Calculated properties

Within DFT-r2SCAN, Mg3GeZn3O7 [R3m] is found to have an E_form of -2.01 eV atom⁻¹.
Within optB86b-vdW, CoNi₅ [P4/mmm] (remark: doubtful: it includes the strain energy of another functional's geometry) is found to have an E_form of 0.00 eV atom⁻¹.
Al₆AsNP₄ [P3m1] was studied in MACE-MPA-0 (machine-learned potential), where its E_form equals -0.59 eV atom⁻¹.
Experiment gives LuC2 (I4/mmm) a formation enthalpy of -117 kJ/mol (298 K). LuC2 [C2/m] was studied in DFT-PBEsol, where its E_form equals -0.29 eV atom⁻¹.
Mn3FeAl4 [P4/mmm] was studied in DFT-r2SCAN (remark: doubtful: it includes the strain energy of another functional's geometry), where its E_form equals -0.22 eV atom⁻¹.
Within WC, CaO₁₀SrTi₄ [P1] (remark: doubtful: it includes the strain energy of another functional's geometry) is found to have an E_form of -3.29 eV atom⁻¹.
Within MACE-MPA-0+D3(BJ) (machine-learned potential), BeCd3SeTe3 [Amm2] is found to have an E_form of -0.37 eV atom⁻¹.
Within DFT-PBEsol, Au₃Sn [Pmmn] is found to have an E_form of -0.08 eV atom⁻¹.